DFT results

substitutional Pd at the Ti site 0.4 Å below the Si/Ti-terminated TiSi(210) surface, b shortest, a longest axis (b < c < a)
functional: RPBE on rescaled rev-vdW-DF2 geometries
remark: the same calculation in rev-vdW-DF2 missed its lab check on pure metals
substitution energy (Pd taken from solid Pd, Ti returned to solid Ti): 0.20 eV
segregation energy (from the like site 5.1 Å deep, negative if this site is favored): -1.45 eV